* orthorhombic Pt2AgCu3 intermetallic (Amm2): PET-OMAD-S (machine-learned potential) (remark: without LO-TO splitting) top zone-centre optical mode 213 1/cm
* YLuO3 (P63/mmc), (11-20) surface, 5.5 Å film: DFT-PBEsol surface energy γ 1.4 J m-2